{"formula": "OH-terminated α-cristobalite SiO₂(101) with 4.9 single Si-OH groups per nm²", "case": "band of the O-H stretch of OH bonded to Si (one mode per cell) at the reacting site after the step O-HfCl3* + N2H4 → O-HfCl2(NHNH2)* + HCl (earlier: HfCl4 binds at O-H and loses Cl as HCl), 1.6 nm² supercell", "xc": "rev-vdW-DF2", "remark": "the product may have lower forms", "average interatomic distance in the bonds that stretch [Å]": 0.972}
{"formula": "NH₂/H-terminated Si(100)-(2×1) (one of each per dimer, all NH₂ on the same side of the dimer row)", "case": "band of the symmetric N-H stretch of NH2 bonded to Si (3 modes per cell) at the reacting site before the step N-H* + SiMe3(NMe2) → N-SiMe3* + HNMe2, 1.2 nm² supercell", "xc": "r²SCAN+rVV10", "average interatomic distance in the bonds that stretch [Å]": 1.014, "k∥ (Cartesian, interatomic, along the bond) [eV/Å²]": 41.3}